Simulation summary

Y6PdPtAg4 in I4/mmm / HISS / density of states within about 0.4 eV of the Fermi energy 0.550 states/eV per atom / mixing energy relative to Y3PdAg2 and Y3PtAg2 in the P4/mmm structure -3.469 meV/atom
orthorhombic MnTe (manganese telluride) in Cmc21, #36, +2.4% equibiaxial strain in (100), other strain components zero / DFT-HSE06 / theoretical E_gap 2.89 eV [expt.: unstrained MnTe (NiAs type, P63/mmc): band gap 1.27 eV]
Mg4AsPN6 in Cm / DFT-PBEsol / electron effective mass 0.33 m_e
trigonal O6 Sn1 Ti2 in P-31m, #162 / DFT-r2SCAN / electron effective mass 0.85 m_e
Na3SbS2Se2 in Fmm2 / DFT-PBEsol / lowest zone-centre optic mode frequency (negative when imaginary) 59.09 cm-1
orthorhombic Ni1 Sb1 Zr2 in Amm2, #38 / DFT-HSE06 / B0 135 GPa
tetragonal I1 La2 O4 Tm1 in P4/mmm, #123 / DFT-PBEsol / V/N 19.1 A^3/atom
tetragonal Cu4 Ir1 Rh1 in P4/mmm, #123 / DFT-HSE06 / density of states within about 0.2 eV of the Fermi energy 0.596 states/eV per atom
cubic B1 Cu6 Sn2 in Fm-3m, #225 / GAM (remark: doubtful) / density of states within about 0.2 eV of the Fermi energy 0.349 states/eV per atom
monoclinic Au1 Ni4 in C2/m, #12 / HSEsol / V/N 12.4 A^3/atom
Cu2ZnBr4 in P-42m, at 1.5 GPa / PET-OMAD-S (machine-learned potential) / lowest zone-centre optic mode frequency (negative when imaginary) 40.63 cm-1
cubic O1 Ti1 Y3 in Pm-3m, #221 / SevenNet-l3i5 (machine-learned potential) / longitudinal sound velocity vl (polycrystalline) 5.197 km s⁻¹ / polycrystalline transverse sound velocity 2.406 km s⁻¹ / Debye characteristic temperature from elastic data 292.4 K
tetragonal ordered Mo0.5W1.5Nb in P4/mmm, #123 / DFT-r2SCAN / V/N 16.5 A^3/atom
monoclinic Ba2 O6 Pb1 Pt2 Sr1 in Cm, #8 / DFT-PBEsol (remark: doubtful) / static relative permittivity 27.1
tetragonal ordered Mg0.5Zn0.5O in P4/mmm, #123, uniaxial strain ε = +3% along [110] / DFT (LDA) / elastic strain energy 5.003 meV/atom / uniaxial stress (+ tensile, − compressive) 5.573 GPa
tetragonal ordered AlP0.8Sb0.2 in I-4m2, #119 / PET-OMAD-S (machine-learned potential) / V/N 22.0 A^3/atom